Calculated properties

LAK on r2SCAN geometries predicts that an O atom (bonded to 2 In and 1 Zn; 2.78 Å from the defect) at an O vacancy holding one H (charge +1; as H on metal; the missing O was bonded to 1 In, 1 Ga and 2 Zn; nearest metals Ga at 1.9 Å, In at 2.2 Å, Zn at 2.3 Å, Zn at 2.5 Å and Zn at 3.6 Å) in amorphous InGaZnO4 (cooled at 270 K/ps) (remark: such values missed their lab check; a learned potential made the glass; includes a lasting rearrangement of the glass) has a quadrupole coupling C_Q of ¹⁷O of 4.84 MHz.